Computed values

[GGA-PBEsol] La2Pd4GaAl3 (C222), Hf substituting for La, 1 in 6 (remark: doubtful: the cells may differ in a second way, such as a distortion that only some of them made, so their differences needn't come from the stated change): density of states within about 0.4 eV of the Fermi energy = 0.686 states/eV per atom
[LDA] Ta4V2C3 (P3m1, trigonal), neutral O interstitial defect, supercell size: 36 atoms: density of states within about 0.4 eV of the Fermi energy = 0.469 states/eV per atom